[SevenNet-l3i5 (machine-learned potential)] orthorhombic MoRu2Co (Pmm2) (remark: without LO-TO splitting): highest Γ-point phonon frequency = 226 1/cm
[MACE-MPA-0 (machine-learned potential)] MgMnZn2N (P4/mmm) (remark: not the ground state; without LO-TO splitting): highest Γ-point phonon frequency = 451 1/cm
[DFT-LDA] 1T-hafnium diselenide (remark: without LO-TO splitting): highest Γ-point phonon frequency = 221 1/cm
[DFT-LDA] wurtzite AlP (P63mc) (remark: without LO-TO splitting): highest Γ-point phonon frequency = 438 1/cm
[PET-OMat-S (machine-learned potential)] H4MnNBr3 (P63) (remark: not the ground state; without LO-TO splitting): highest Γ-point phonon frequency = 3329 1/cm
[PET-OMat-S (machine-learned potential)] cubic NbRh4Al (F-43m) (remark: without LO-TO splitting): highest Γ-point phonon frequency = 364 1/cm
[PET-OMat-S (machine-learned potential)] tetragonal BaPtHgGa2 (I-4m2) (remark: without LO-TO splitting): highest Γ-point phonon frequency = 169 1/cm
[MACE-MPA-0 (machine-learned potential)] Nb2CrB6 (P6/mmm) (remark: without LO-TO splitting): highest Γ-point phonon frequency = 947 1/cm